First-principles data

rev-vdW-DF2//r2SCAN+rVV10 predicts that the reaction [C6H8]H* + RuO4 → [C6H8]ORuO2(OH)* at a full inhibitor layer of 1-hexyne (bound by BuCCH → C6H9* + ½ H2; 6.3 per nm²) on clean (0001) facet of Ru (1.57 nm² supercell) (remark: not checked against measurements; an unconfirmed saddle; the adsorbed precursor is ionized, so this holds only at about one per cell) has an E_TS − E_IS, with the adsorbed state as initial state (IS) of 1.22 eV. transition-state theory on optB88-vdW//r2SCAN+rVV10 predicts that the reaction Ru(CO)3(tmm·H)* + H2 → Ru(CO)2(tmm·H)(H2)* + CO on amorphous MoO3 with 4.1 OH per nm² (a model of molybdenum's native oxide), carrying the product of O-H* + Ru(tmm)(CO)3 → O-Ru(CO)3(tmm·H)* (in-plane cell area 1.46 nm², pressure of the gas 10 Pa) (remark: not checked against measurements; one patch of a glass that a learned potential made; the ligand could probably leave far faster unaided; with estimated vibrations) has a log10 of the net turnover frequency in s⁻¹ at 150 °C, neglecting competing reactions of -9.9, a log10 of the net turnover frequency in s⁻¹ at 250 °C, neglecting competing reactions of -6.9, a log10 of the net turnover frequency in s⁻¹ at 350 °C, neglecting competing reactions of -4.8 and a log10 of the net turnover frequency in s⁻¹ at 450 °C, neglecting competing reactions of -3.3. optB88-vdW//r2SCAN+rVV10 predicts that the reaction MoH2(C5H5)* + H2 → MoH3* + CpH on amorphous Al2O3 with 7.2 OH per nm², carrying the product of O-H* + MoCp2H2 → O-MoH2(C5H5)* + CpH (1.11 nm² cell) (remark: not checked against measurements; a lower path may exist; a spin crossing wasn't calculated; one patch of a glass that a learned potential made; the slab has a lower form) has an E_TS − E_IS, with the adsorbed state as initial state (IS) of 1.37 eV and an energy of the transition state with respect to the separated reactants of 1.24 eV. optB88-vdW//r2SCAN+rVV10 predicts that a full inhibitor layer of butanethiol (bound by BuSH → C4H9S* + ½ H2) on bare Ir(111) (1.59 nm² cell, 5.7 molecules per nm²) (remark: r2SCAN+rVV10 missed its lab check on layers' densities and losses) has a mean ΔE_rxn per molecule of -1.68 eV. transition-state theory on HSE06-D3(BJ)//r2SCAN+rVV10 predicts that the reaction C4H9S* + H* → BuSH at a full inhibitor layer of butanethiol (bound by BuSH + OH* → C4H9S* + H2O; 5.8 per nm²) on hexagonal La2O3(0001) surface with a hydroxyl density of 10.0 OH/nm² (1.20 nm² supercell) (remark: r2SCAN+rVV10 missed its lab check on layers' densities and losses; the loss may only thin the layer; the slab has a lower form; the surface has many forms, and lower ones may exist) has a log10 of the net turnover frequency in s⁻¹ at 150 °C, neglecting competing reactions of -0.8, a log10 of the net turnover frequency in s⁻¹ at 250 °C, neglecting competing reactions of 2.9, a log10 of the net turnover frequency in s⁻¹ at 350 °C, neglecting competing reactions of 5.3 and a log10 of the net turnover frequency in s⁻¹ at 450 °C, neglecting competing reactions of 6.9. r2SCAN+rVV10 gives the reaction HfCl4 → HfCl3* + Cl* at a full inhibitor layer of butyl(dimethylamino)dimethylsilane (bound by SiMe2(nBu)(NMe2) + H* → SiC6H15* + C2H7N; 2.5 per nm²), less one molecule per cell, on amorphous HfO2 with 6.7 OH per nm² (1.19 nm² cell) (remark: not checked against measurements; an unconfirmed saddle; one patch of a glass that a learned potential made) an energy of the transition state with respect to the separated reactants of -0.25 eV, an E_TS − E_IS, with the adsorbed state as initial state (IS) of 1.40 eV and a shift of the transition-state energy by the inhibitor, inhibited less uninhibited surface, each at its best site of 2.02 eV. r2SCAN+rVV10 gives the reaction C2H5O* → C2H4 + OH* at a full inhibitor layer of ethanol (bound by EtOH → C2H5O* + ½ H2; 5.9 per nm²) on clean (110) facet of Mo (1.54 nm² supercell) (remark: this method missed its lab check on layers' densities and losses; the reference surface relaxed to a lower form) a kinetic barrier of 1.03 eV, a greatest barrier out of a local minimum on the reaction path of 1.81 eV, a reaction energy with products adsorbed of 0.79 eV, a ΔE_r (gaseous product desorbed) of 1.28 eV and a desorption energy of the gaseous by-product of 0.49 eV. transition-state theory on optB88-vdW//r2SCAN+rVV10 gives the reaction Co(C5H5)* + H2 → CoH* + CpH on amorphous SiO2 with adsorbed O-Co(C5H5)* (OH density 4.1 per nm²) from the reaction of cobaltocene (CoCp2) with O-H* that releases cyclopentadiene (in-plane cell area 1.45 nm², pressure of the gas 10 Pa) (remark: not checked against measurements; a spin crossing wasn't calculated; one patch of a glass that a learned potential made; the precursor's own reaction is doubtful; the product can fall back, so it assumes a further step that takes 1 s; the slab has a lower form) a log10 of the net turnover frequency in s⁻¹ at 150 °C, neglecting competing reactions of -10.0, a log10 of the net turnover frequency in s⁻¹ at 250 °C, neglecting competing reactions of -10.3, a log10 of the net turnover frequency in s⁻¹ at 350 °C, neglecting competing reactions of -10.4 and a log10 of the net turnover frequency in s⁻¹ at 450 °C, neglecting competing reactions of -8.6. transition-state theory on optB88-vdW//r2SCAN+rVV10 gives the reaction HfCp(NMe2)3 → C11H22HfN3* + H* (by C-H scission; HfCp(NMe2)3 = (cyclopentadienyl)tris(dimethylamido)hafnium) at a full inhibitor layer of thiophene (bound by thiophene → C4H3S* + ½ H2; 4.7 per nm²), less one molecule per cell, on clean (111) facet of Cu (in-plane cell area 1.48 nm², pressure of the gas 10 Pa) (remark: not checked against measurements; a product has no bond to the surface, and might desorb; assumes that the H is carried off; with estimated vibrations) a log10 of the net turnover frequency in s⁻¹ at 150 °C, neglecting competing reactions of -1.9, a log10 of the net turnover frequency in s⁻¹ at 250 °C, neglecting competing reactions of -2.1 and a log10 of the net turnover frequency in s⁻¹ at 350 °C, neglecting competing reactions of -2.1. optB88-vdW//r2SCAN+rVV10 predicts that the reaction MoCl5 → MoCl4* + Cl* at a full inhibitor layer of benzoic acid (bound by PhCOOH → C7H5O2* + ½ H2; 5.6 per nm²) on clean (100) surface of TiN (1.78 nm² supercell) (remark: not checked against measurements; a surface atom is drawn up, over an unknown barrier; from a constrained structure, not a true saddle; the adsorbed precursor is ionized, so this holds only at about one per cell) has an E_TS − E_IS, with the adsorbed state as initial state (IS) of 6.16 eV. r2SCAN+rVV10 gives the reaction Ru(dmbd)(CO)3 → Ru(dmbd)(CO)2* + CO (Ru(dmbd)(CO)3 = tricarbonyl(2,3-dimethylbutadiene)ruthenium) on rutile SnO2(110) bearing 4.7 on-top (terminal) OH and 4.7 bridging OH per square nanometre (1.29 nm² supercell) (remark: this method missed its lab check on barriers; sensitive to the slab's thickness) an E_TS − E_IS, with the adsorbed state as initial state (IS) of 1.43 eV and an energy of the transition state with respect to the separated reactants of 0.77 eV. transition-state theory on HSE06-D3(BJ)//r2SCAN+rVV10 predicts that the reaction N-H* + Rh(acac)3 → N-Rh(acac)2* + Hacac (Rh(acac)3 = tris(acetylacetonato)rhodium) on amorphous Si3N4 surface with 4.3 NH2 nm⁻² and 4.3 NH nm⁻² (in-plane cell area 2.33 nm², pressure of the gas 10 Pa) (remark: r2SCAN+rVV10 missed its lab check on sticking probabilities; a lower path may exist; its edge-sharing tetrahedra may be unusually reactive; one patch of a glass that a learned potential made; the slab has a lower form) has a log10 of the net turnover frequency in s⁻¹ at 150 °C, neglecting competing reactions of -9.6, a log10 of the net turnover frequency in s⁻¹ at 250 °C, neglecting competing reactions of -8.4, a log10 of the net turnover frequency in s⁻¹ at 350 °C, neglecting competing reactions of -7.5 and a log10 of the net turnover frequency in s⁻¹ at 450 °C, neglecting competing reactions of -6.9. transition-state theory on r2SCAN+rVV10 predicts that the reaction ZrCp(NMe2)3 → Zr(C5H5)(NMe2)2* + NMe2* (ZrCp(NMe2)3 = (cyclopentadienyl)tris(dimethylamido)zirconium) at a full inhibitor layer of (dimethylamino)trimethylsilane (bound by SiMe3(NMe2) → SiC5H14N* + ½ H2; 2.0 per nm²) on clean (110) facet of W (in-plane cell area 1.48 nm², pressure of the gas 10 Pa) (remark: not checked against measurements; a product has no bond to the surface, and might desorb; an unconfirmed saddle; the inhibitors move aside, over an unknown barrier; the product can fall back, so it assumes a further step that takes 1 s; with estimated vibrations) has a log10 of the net turnover frequency in s⁻¹ at 150 °C, neglecting competing reactions of -30.0, a log10 of the net turnover frequency in s⁻¹ at 250 °C, neglecting competing reactions of -25.6 and a log10 of the net turnover frequency in s⁻¹ at 350 °C, neglecting competing reactions of -24.0. transition-state theory on r2SCAN+rVV10 gives the reaction Mo(PhEt)(PhEt·H)* + H2 → Mo(PhEt·H)(H2)* + PhEt (with the co-reactant's H-H bond parted) on amorphous TiO2 with 4.1 OH per nm² after the reaction O-H* + Mo(PhEt)2 → O-Mo(PhEt)(PhEt·H)* (in-plane cell area 1.46 nm², pressure of the gas 10 Pa) (remark: not checked against measurements; a higher saddle may lie on the way; a lower path may exist; an unconfirmed saddle; from a constrained structure, not a true saddle; its electronic state is in doubt; one patch of a glass that a learned potential made; the precursor's own reaction is doubtful) a log10 of the pre-exponential factor for the reaction from the adsorbed state in s⁻¹ at 250 °C of 11.2 and a log10 of the forward rate constant from the adsorbed state (s⁻¹) at 250 °C of -0.1. transition-state theory on optB88-vdW//r2SCAN+rVV10 predicts that the reaction Mo(NtBu)2(NMe2)* + H2 → MoH(NtBu)2* + HNMe2 on amorphous WO3 with 4.1 OH per nm² (a model of tungsten's native oxide), carrying the product of O-H* + Mo(NtBu)2(NMe2)2 → O-Mo(NtBu)2(NMe2)* + HNMe2 (1.46 nm² cell, gas at 10 Pa) (remark: not checked against measurements; one patch of a glass that a learned potential made; the precursor's own reaction is doubtful) has a log10 of the net turnover frequency in s⁻¹ at 150 °C, neglecting competing reactions of -13.2, a log10 of the net turnover frequency in s⁻¹ at 250 °C, neglecting competing reactions of -10.1, a log10 of the net turnover frequency in s⁻¹ at 350 °C, neglecting competing reactions of -8.1 and a log10 of the net turnover frequency in s⁻¹ at 450 °C, neglecting competing reactions of -6.6. transition-state theory on rev-vdW-DF2//r2SCAN+rVV10 gives tris(acetylacetonato)ruthenium adsorbed on clean (0001) facet of Co (1.47 nm² supercell) (remark: this method missed its lab check on desorption; crowded by its periodic images; the adsorbed molecule has a nearly broken bond) an Arrhenius E_a for molecular desorption at 250 °C of 2.33 eV, a log10 k_des (k_des in s⁻¹) for desorption of the intact molecule at 150 °C of -5.8, a log10 k_des (k_des in s⁻¹) for desorption of the intact molecule at 250 °C of -0.5, a log10 k_des (k_des in s⁻¹) for desorption of the intact molecule at 350 °C of 3.1 and a log10 k_des (k_des in s⁻¹) for desorption of the intact molecule at 450 °C of 5.7.